Calculated properties

According to CCSD(T)//ωB97X-D3(BJ), gaseous AlMe(NMe2)2 (name: bis(dimethylamido)(methyl)aluminium) (remark: not checked against measurements) has an ionization energy (adiabatic) of 7.63 eV.

According to CCSD(T)//ωB97X-D3(BJ), gaseous MoCl5(OH) (name: pentachloro(hydroxo)molybdenum) (remark: not checked against measurements; a large triples correction) has an adiabatic IE with rearrangement upon ionization of 9.20 eV, an E(neutral) − E(anion) with both at the neutral equilibrium geometry of 4.30 eV and a first VDE of the corresponding monoanion of 4.68 eV.

According to ωB97M-V//ωB97X-D3(BJ), gaseous NbF4(OMe2) (name: (dimethyl ether)tetrafluoroniobium) (remark: not checked against measurements) has an ionization energy (adiabatic) of 7.07 eV.

According to ωB97M-V//ωB97X-D3(BJ), gaseous Mn(NH2)(CO)2 (name: amidodicarbonylmanganese) (remark: not checked against measurements; a ground state's spin is unsure) has an ionization energy (adiabatic) of 6.40 eV.

According to ωB97M-V//ωB97X-D3(BJ), gaseous Sb(OiPr)2 (name: diisopropoxoantimony) (remark: not checked against measurements) has an ionization energy (adiabatic) of 6.72 eV.

At the ωB97M-V//ωB97X-D3(BJ) level, gaseous Mn(acac) (name: (acetylacetonato)manganese) (remark: not checked against measurements) shows an ionization energy (adiabatic) of 6.12 eV.

At the CCSD(T)//ωB97X-D3(BJ) level, gaseous [MgF2]2 (name: magnesium difluoride dimer) (remark: not checked against measurements) shows an ionization energy (adiabatic) of 12.36 eV, an E(neutral) − E(anion) with both at the neutral equilibrium geometry of 0.51 eV, an AEA with rearrangement upon electron attachment of 1.33 eV and a vertical detachment energy (VDE) of the structurally rearranged anion of 2.37 eV.

At the ωB97M-V//ωB97X-D3(BJ) level, gaseous Mg(hfac) (name: (hexafluoroacetylacetonato)magnesium) (remark: not checked against measurements) shows an ionization energy (adiabatic) of 6.64 eV.

At the CCSD(T)//ωB97X-D3(BJ) level, gaseous MnMe(CO)3 (name: tricarbonyl(methyl)manganese) (remark: not checked against measurements; a large triples correction; a ground state's spin is unsure) shows an ionization energy (adiabatic) of 6.88 eV.

At the ωB97M-V//ωB97X-D3(BJ) level, gaseous VEt2(OH) (name: diethyl(hydroxo)vanadium) (remark: not checked against measurements) shows an adiabatic IE with rearrangement upon ionization of 6.59 eV.

At the ωB97M-V//ωB97X-D3(BJ) level, gaseous Sc(NEtMe)2 (name: bis(ethylmethylamido)scandium) (remark: not checked against measurements) shows an adiabatic IE with rearrangement upon ionization of 4.80 eV.

According to ωB97M-V//ωB97X-D3(BJ), gaseous LaCpH (name: (cyclopentadienyl)hydridolanthanum) (remark: not checked against measurements) has an ionization energy (adiabatic) of 4.88 eV.

At the CCSD(T)//ωB97X-D3(BJ) level, gaseous MnCp2 (name: bis(cyclopentadienyl)manganese) (remark: a ground state's spin is unsure) shows an ionization energy (adiabatic) of 6.10 eV.

At the ωB97M-V//ωB97X-D3(BJ) level, gaseous Nb(tBu)F4 (name: (tert-butyl)tetrafluoroniobium) (remark: not checked against measurements; the ion is at best metastable) shows an ionization energy (adiabatic) of 8.70 eV.

According to B2GP-PLYP-D3(BJ)//ωB97X-D3(BJ), gaseous SbH2(NEt2) (name: (diethylamido)dihydridoantimony) (remark: not checked against measurements; the ion is at best metastable) has an ionization energy (adiabatic) of 7.36 eV, an electron affinity (adiabatic) of -0.28 eV and a first VDE of the corresponding monoanion of 0.98 eV.

At the r2SCAN-D4//ωB97X-D3(BJ) level, gaseous AsMe2(NiPr2) (name: (diisopropylamino)dimethylarsine) (remark: not checked against measurements; the ion is at best metastable) shows an ionization energy (adiabatic) of 6.82 eV.

According to ωB97M-V//ωB97X-D3(BJ), gaseous SeMe(tBu) (name: (tert-butyl)(methyl)selenium) (remark: not checked against measurements) has an ionization energy (adiabatic) of 7.92 eV.

At the ωB97M-V//ωB97X-D3(BJ) level, gaseous TaCl3(hfac) (name: trichloro(hexafluoroacetylacetonato)tantalum) (remark: not checked against measurements) shows an ionization energy (adiabatic) of 7.39 eV.

At the ωB97M-V//ωB97X-D3(BJ) level, gaseous WHEt4 (name: tetraethylhydridotungsten) (remark: not checked against measurements; a ground state's spin is unsure) shows an adiabatic IE with rearrangement upon ionization of 6.27 eV.

At the r2SCAN-D4//ωB97X-D3(BJ) level, gaseous CrO2(OH)(OiPr) (name: hydroxo(isopropoxo)dioxochromium) (remark: not checked against measurements; the double hybrid and the other functionals disagree; the ion is at best metastable) shows an ionization energy (adiabatic) of 9.71 eV.

According to B2GP-PLYP-D3(BJ)//ωB97X-D3(BJ), gaseous TeH(NHtBu) (name: (tert-butylamido)hydridotellurium) (remark: not checked against measurements; the ion is at best metastable) has an ionization energy (adiabatic) of 7.43 eV.

According to ωB97M-V//ωB97X-D3(BJ), gaseous As(OtBu)2 (name: bis(tert-butoxo)arsenic) (remark: not checked against measurements) has an ionization energy (adiabatic) of 6.37 eV.